First-principles data

1. monoclinic ordered Nb0.5Ta0.5TiO4 (space group C2/m, monoclinic): PBE (remark: doubtful: it includes the strain energy of another functional's geometry) energy of mixing ΔE_mix (reference states: NbTi3O8 and NbTa3O8, both in space group C2/m) -31.96 meV per atom